Simulation summary

Germanium incorporated on the tellurium sublattice (Ge_Te) in zincblende CdTe in F-43m, no. 216 was studied in DD-RSH-CAM (remark: a further charge may be stable), where its lowest stable defect charge state equals -2 e.
an isolated slab with 6 metal-atom layers built from bulk P42/nmc Hf0.5Zr0.5O2 in the (101) orientation (indices on the 3.6×3.6×5.2 Å cell, Hf/Zr in alternate planes, no passivation, 2 Sm_Hf and 1 V_O per 45 Å² supercell, dopants directly beneath the surface cation layer) was studied in r²SCAN on r²SCAN+rVV10 geometries (remark: not checked against measurements), where its Sm substitution energy, bixbyite-structure Sm2O3 consumed and monoclinic HfO2 produced equals -0.711 eV per Sm and its Δ(E_vac,near − E_vac,far) on doping (faces near to and far from the dopants) equals -1.24 eV.
the reaction Rh(MeCp)(chd)* → Rh(MeCp)* + chd* on Rh(211) precovered with 11.2 H per nm² (1.78 nm² cell, chd: 1,3-cyclohexadiene) was studied in r²SCAN+rVV10//rev-vdW-DF2 (remark: the same calculation in rev-vdW-DF2 missed its lab check on clean surfaces' barriers; DFT didn't follow the whole path; an earlier saddle may be higher; the slab's lower magnetic state isn't used), where its transition-state energy referenced to the vapor-phase reactant equals -2.16 eV.
Pt_i migration in B4 ZnO (path: the lowest for long-range travel within one plane, charge 0) was studied in HSE06 hybrid DFT (remark: not checked against measurements), where its migration barrier equals 1.38 eV.
The reaction O-Sn(NMe2)3* + H2O → O-Sn(NMe2)2(OH)* + HNMe2 (co-reactant's ligand exchange; following O-H* + Sn(NMe2)4 → O-Sn(NMe2)3* + HNMe2; the grafted Sn is bonded to one O and one OH of the surface) on β-phase Ga2O3(010) surface after hydroxylation, with areal densities of 5.8 nm⁻² for terminal OH and 5.8 nm⁻² for bridging OH (surface cell area 1.37 nm²) was studied in HSE06-D3(BJ)//r²SCAN+rVV10 (remark: not checked against measurements; includes a rearrangement after desorption; the reference surface relaxed to a lower form), where its E_des of the gaseous product equals -0.21 eV.
H_i near the SiO2/GaN interface, both polar faces of GaN (1.8 Å from interface 1 into the amorphous SiO2 layer, Ga-polar GaN(0001) in contact with a-SiO2, +1 charge state bonded to 1 O, -1 charge state bonded to 1 Si) was studied in HSE06 hybrid DFT (remark: one site in one model; shallow levels aren't counted; includes a wider rearrangement of the stack; its depth differs with its charge), where its charge state with minimum formation energy at the GaN VBM equals 1 e and its q(E_F = E_CBM), GaN equals -1 e.
Within r²SCAN with a full core hole, an O atom (neighbours Ga at 1.85 Å (which has 4 O), Ga at 1.86 Å (4 O), Zn at 2.10 Å (3 O); 3.36 Å from the defect) at an O vacancy (charge 0; the missing O was bonded to 2 Ga and 1 Zn; nearest metals Ga at 1.6 Å, Zn at 1.7 Å, Ga at 2.8 Å, Zn at 3.0 Å and Ga at 3.2 Å) in a-Ga-Zn-O (cation ratio Ga:Zn = 1:1) (broadening width 1 eV, energies corrected to reproduce the experimental peak in ZnO) (remark: such values missed their lab check; a learned potential made the glass) is found to have a leading-edge position of the O K-edge XAS at σ_abs = 0.25 Mb of 532.18 eV, an intensity-weighted mean energy of the O K-edge absorption (528–548 eV) of 538.64 eV, an O K-edge XANES peak energy (peak 1 of 3) of 534.3 eV, an O K-edge XAS peak position (peak 2 of 3) of 537.6 eV and an energy of the 3rd of 3 peaks in the O K-edge XAS spectrum of 547.4 eV.
Within PBEsol on HSE06 geometries, a vacant oxygen site next to yttrium incorporated on the germanium sublattice (Va_O–Y_Ge) in hexagonal GeO2 (charge 0, spin 1/2, about C1 symmetry, nucleus: Ge with 3 O at 1.77 to 1.82 Å, with the most spin) (remark: this charge is never the stable one; the isotropic part lacks core polarization) is found to have an isotropic ⁷³Ge hyperfine constant of -638 MHz and a ⁷³Ge anisotropic hf coupling A_aniso (A∥ = A_iso + 2A_aniso) of -17.6 MHz.
CH2CHCH2 adsorbed on Ir(211) already carrying 7.3 CO adsorbates per square nanometre (1.09 nm² surface supercell) was studied in optB88-vdW//rev-vdW-DF2 (remark: the same calculation in rev-vdW-DF2 missed its lab check on clean surfaces; the layer rearranges into a higher form than its reference, and a lower one may exist; the layer has a lower arrangement that the search missed), where its formation energy with CH4(g) and H2(g) as reference states equals 1.57 eV and its change in adsorbate binding energy from the clean surface (positive = weakened, negative = strengthened) equals 0.74 eV.
the aqueous conversion of [In(C4H4O6)(OH)(H2O)4] (octahedral, singlet, ligand bound by 1 carboxyl O, protonated at alcohol O ×2) to [In(C4H4O6)(OH)(H2O)3] (octahedral, singlet, ligand bound by 1 alcohol OH and 1 carboxyl O, protonated at alcohol O and coordinated alcohol O) (balanced by liquid water; ligand, in any protonation state: L-tartrate) was studied in ωB97M-V/SMD//B3LYP-D4 with no outer waters (remark: not checked against measurements), where its ΔG⦵ at 25 °C equals 7.3 kJ/mol.
Within harmonic transition-state theory on rev-vdW-DF2, the reaction Sc(MeCp)3* → Sc(MeCp)2* + (MeCp)* on Al/Sc-terminated Al3Sc(111) precovered with 2.5 CH3CH(CH2)CH3 per nm² (2.03 nm² cell) (remark: this method missed its lab check on clean surfaces' barriers; the barrier may be too high, as the path starts above the reactants' lowest state; only an estimate, as no saddle converged; may be too fast, as any rise to the separated fragments isn't counted) is found to have a log10 of the forward rate coefficient in s⁻¹ at 200 °C of -1.6, a log10 of the forward rate coefficient in s⁻¹ at 300 °C of 0.9 and a log10 of the forward rate coefficient in s⁻¹ at 400 °C of 2.6.
Within r²SCAN+rVV10//rev-vdW-DF2, the reaction TiI4* + SiCl3* → TiI3* + SiCl3I* on C49-TiSi2(021) with Si termination (axis convention a < c < b) (remark: the same calculation in rev-vdW-DF2 missed its lab check; the surface itself rearranges; the barrier may be too low, as DFT didn't follow the whole path) is found to have a transition-state energy relative to the separately adsorbed reactants of 1.66 eV.